{"compound": "Ba2MgSn6 (10-10) surface", "space_group": "P-3m1", "system": "6.0 Å film", "method": "r²SCAN", "remark": "doubtful", "density of states within about 0.2 eV of the Fermi level [states/eV per atom]": 0.389}
{"compound": "WCrMn4", "space_group": "F-43m", "system": "neutral W-on-Mn antisite, 24-atom cell", "method": "TM", "remark": "doubtful", "density of states within about 0.4 eV of the Fermi level [states/eV per atom]": 1.202, "spin polarisation near the Fermi level [%]": -3.53, "net spin moment of the cell [μB]": 1.929, "largest spin moment on one atom [μB]": 1.756}
{"compound": "Pt2SSe3", "space_group": "Pm", "system": "isolated sheet, 2 layers", "method": "rVV10", "cleavage energy [J/m2]": 0.54}
{"compound": "IrLaPd", "space_group": "Imma", "method": "r²SCAN", "volume [Å³/atom]": 19.3}
{"compound": "Al2FeLiO6 (010) surface", "space_group": "C2/m", "system": "8.4 Å film", "method": "HSE06", "remark": "not the ground state", "electron affinity [eV]": 4.73}
{"compound": "Ni5Pt2 (001) surface", "space_group": "C2/m", "system": "11.3 Å film", "method": "r²SCAN", "calculated band gap [eV]": 0.00}
{"compound": "K4InBr5", "space_group": "I4/m", "system": "(001) surface, 6.5 Å film", "method": "MACE-MPA-0 (machine-learned potential)", "surface energy [J/m2]": 0.09}
{"compound": "Au8Ir (110) surface", "space_group": "I4/mmm", "system": "18.2 Å film", "method": "r2SCAN+SOC", "work function [eV]": 5.17}
{"compound": "Ag2Rb2SeTe", "space_group": "P-6m2", "system": "Pb replacing Ag (next to 3 Te), 1 in 8", "method": "HSE06", "calculated widest gap near the Fermi level [eV]": 1.272, "calculated gap between filled and empty levels [eV]": 0.000}
{"compound": "Zr4NiPtGe2Si2", "space_group": "Cm", "method": "HSE06", "density of states within about 0.4 eV of the Fermi level [states/eV per atom]": 0.359}
{"compound": "HSe2V", "space_group": "R3m", "method": "r2SCAN+D3(BJ)", "volume [Å³/atom]": 14.9}
{"compound": "Ag2Ge2LaSr (11-20) surface", "space_group": "P-3m1", "system": "9.1 Å film", "method": "EV93", "work function [eV]": 3.18}
{"compound": "Mn2P4Sc2Ti3Zr", "space_group": "Cm", "method": "LDA", "density of states within about 0.4 eV of the Fermi level [states/eV per atom]": 0.710, "spin polarisation near the Fermi level [%]": 11.15, "largest spin moment on one atom [μB]": 3.276}
{"compound": "BiGaO4", "space_group": "Cmmm", "system": "N replacing O (next to 1 Bi and 2 Ga), 1 in 16", "method": "GGA-PBEsol", "net spin moment of the cell [μB]": 0.992, "largest spin moment on one atom [μB]": 0.606}
{"compound": "P2S5", "space_group": "C2/c", "system": "Si replacing P, 1 in 8", "method": "HSE06+D3(BJ)", "calculated gap between filled and empty levels [eV]": 1.274, "net spin moment of the cell [μB]": 0.992, "largest spin moment on one atom [μB]": 0.365}
{"compound": "Ni3PdPtZr", "space_group": "R3m", "method": "GGA-PBEsol", "energy of formation [eV/atom]": -0.49}